Computed values

formula	case	method	remark	result
amorphous SiO₂ slab with an areal density of 4.1 OH per nm²	etch step (*O)3Si(OH) + HF(g) + NH3(g) → (*O)2SiF(OH) + *OH + NH3(g) (HF breaking the Si-O back bond, with NH3 as the proton's relay), Si site with initial Si–O bond lengths of 1.60, 1.63, 1.64 and 1.64 Å, cell area 1.45 nm²	transition-state theory on RPBE//r2SCAN+rVV10	r2SCAN+rVV10 missed its lab check on barriers; a higher saddle may lie on the way; one patch of a glass that a learned potential made; one site of one small amorphous model; the products lie above the transition state; the saddle covers only a later part of the step; the surface is metastable, as it has a lower form	log10 of the rate constant of crossing the barrier in s⁻¹ (from the adsorbed state, 25 °C) -4.1; log10 of the rate constant of crossing the barrier in s⁻¹ (from the adsorbed state, 250 °C) 3.1; log10 of the rate constant of crossing the barrier in s⁻¹ (from the adsorbed state, 600 °C) 7.0
(2×1)-reconstructed Si(100) carrying one H on every dimer atom	etch step (*Si)SiF3 + HF(g) + HF(g) → *SiH + HF(g) + SiF4(g) (HF breaking the last Si-Si back bond, with a second HF as the proton's relay; once the site has reacted with 2 HF), 1.18 nm² slab cell	transition-state theory on ωB97M-V//r2SCAN+rVV10 with a CCSD(T) cluster correction	r2SCAN+rVV10 missed its lab check on barriers	log10 of the rate constant of crossing the barrier in s⁻¹ (from the adsorbed state, 25 °C) -17.9; log10 of the rate constant of crossing the barrier in s⁻¹ (from the adsorbed state, 250 °C) -5.1; log10 of the rate constant of crossing the barrier in s⁻¹ (from the adsorbed state, 600 °C) 1.7
Si₀.₅Ge₀.₅(001)-(2×1) with H background coverage around the reaction site, fully strained to Si (−2.0%)	reaction Ge2H6(g) → GeH3* + GeH3* (dissociative adsorption) at the two atoms of one dimer (bare Ge and bare Ge), in-plane supercell area 2.36 nm²	transition-state theory on rev-vdW-DF2//r2SCAN+rVV10	r2SCAN+rVV10 missed its lab check on barriers; one random arrangement of the alloy	log10 of the rate constant of crossing the barrier in s⁻¹ (from the adsorbed state, 800 °C) 7.9; log10 of the rate constant of crossing the barrier in s⁻¹ (from the adsorbed state, 1000 °C) 8.6
hydroxylated HfO₂ (monoclinic) (001), 7.6 bridging OH/nm^2	reaction O-H* + ZrCp(NMe2)3 → O-Zr(C5H5)(NMe2)2* + HNMe2 (first ligand exchange), in-plane supercell area 1.06 nm²	transition-state theory on r2SCAN+rVV10	this method missed its lab check on barriers; a lower path may exist; crowded by its periodic images	log10 of the rate constant of crossing the barrier in s⁻¹ (from the adsorbed state, 100 °C) 11.3; log10 of the rate constant of crossing the barrier in s⁻¹ (from the adsorbed state, 200 °C) 11.7; log10 of the rate constant of crossing the barrier in s⁻¹ (from the adsorbed state, 300 °C) 11.9; log10 of the rate constant of crossing the barrier in s⁻¹ (from the adsorbed state, 400 °C) 12.1
β-Si₃N₄(0001) surface with 6.0 NH₂/nm² and 6.0 NH/nm²	reaction Mo(CO)6 → Mo(CO)5* + CO (neutral ligand's displacement), in-plane supercell area 1.50 nm²	transition-state theory on rev-vdW-DF2//r2SCAN+rVV10	not checked against measurements	log10 of the rate constant of crossing the barrier in s⁻¹ (from the adsorbed state, 300 °C) 0.3; log10 of the rate constant of crossing the barrier in s⁻¹ (from the adsorbed state, 400 °C) 2.1